We ran r2SCAN+rVV10 on the band of the Al-O stretch of OH bonded to two Al and Hf (mixed with the motion of the slab's own bonds; antisymmetric Al-O stretch of OH bonded to two Al; the lower in wavenumber of 2 such; one mode per cell) at the reacting site before the step O-H* + (O)2HfCl2* → (O)3HfCl* + HCl (earlier: HfCl4 binds at O-H and loses Cl as HCl, then the grafted group loses Cl as HCl to another O-H) on hydroxylated α-Al2O3(0001) slab bearing 15.3 bridging OH per square nanometer of surface (1.4 nm² per periodic cell) (remark: not checked against measurements; less sure, as it couples to atoms that were held) and found that its per-cell infrared absorption intensity for light polarized normal to the surface is 0.0 km/mol.

When an aluminum substitutional on silicon complexed with silicon on the hafnium site (Al_Si–Si_Hf) in zircon-type HfSiO4 (charge -2, spin 1/2, about C1 symmetry, nucleus: Hf with 8 O at 2.07 to 2.25 Å, 3.15 Å from the atom with the most spin) is calculated with PBEsol on HSE06 geometries, the Voronoi atomic spin population ρ is 0.003 electrons.